Computed values

M'-LuTaO4 (P2/c), Cd substituting for Lu, 1 in 4 by DFT-r2SCAN → substitution energy 8.92 eV
PtIn2 (Fm-3m), (311) surface, 7.7 Å film by N12 → work function φ 4.01 eV
Nb2TaTiC3 (R3m) by PET-OMat-S (machine-learned potential) (remark: without LO-TO splitting) → top zone-centre optical mode 670 cm-1
HfZr3Zn8 (P3m1), neutral Zn vacancy (site 2 of 4), 36-atom cell by r²SCAN+D3(BJ) → N(E) within ~0.4 eV of EF 0.896 states/eV per atom
(11-20) In4P3Sb surface (R3m), 4.3 Å thick by PET-OMat-S (machine-learned potential) → E_surf 0.37 J m⁻²
(110) B2 TlSm surface, 5.5 Å thick by DFT-PBEsol → N(E) within ~0.2 eV of EF 5.676 states/eV per atom, DOS spin polarization near EF 88.49 %, largest single-site spin moment (m_max) 5.821 Bohr magnetons
Os2Ba6N6O (R-3) by DFT-r2SCAN → N(E) within ~0.4 eV of EF 0.330 states/eV per atom, DOS spin polarization near EF 65.12 %, largest single-site spin moment (m_max) 0.460 Bohr magnetons
(001) Sc5Sb4Se surface (Immm), 10.1 Å thick by DFT (LDA) (remark: doubtful: it includes the strain energy of another functional's geometry) → E_surf 1.30 J m⁻²
Cd5PbS3Se3 (Cm), neutral Li interstitial (Li_i), 36-atom simulation cell by r²SCAN+rVV10 (remark: doubtful: the moment doesn't fit the electron count, so bands are partly filled on this k-mesh) → M_tot per cell 0.750 Bohr magnetons, largest single-site spin moment (m_max) 0.116 Bohr magnetons
ZrSrSbAsO8 (Cm) by DFT-HSE06 → ΔHf -2.17 eV/atom
ZnCo2Y3 (P4/mmm) by DFT-r2SCAN → theoretical electronic band gap 0.00 eV
ZrI2, S substituting for I (site 1 of 2) in a sheet, 1 in 24 by r²SCAN+D3(BJ)-ATM (remark: doubtful) → electron affinity χ 3.79 eV
Mo4SSeTe6 (P1), substitutional Nb impurity at the Mo site (NbMo) (site 2 of 4), substitution level 1/16 by DFT-r2SCAN (remark: doubtful: it includes the strain energy of another functional's geometry) → substitution energy -1.20 eV
Al2InP3 (C2/m) by PET-OMAD-S (machine-learned potential) → V/N 22.3 Å3/atom
Nb3AsTe3 (P6_3/m), substitutional I impurity at the Te site (ITe), substitution level 1/18 by DFT-r2SCAN → lattice constant a 10.48 Å, c-axis length 3.597 Å, ⟨d⟩ from the doped site to its 4 NNs 2.880 Å, per-atom volume change ΔV/V0 0.079 %
HgZn5SeTe5 (Cm) by HISS → theoretical widest gap in the density of states around EF 1.826 eV, theoretical HOMO-LUMO gap 1.826 eV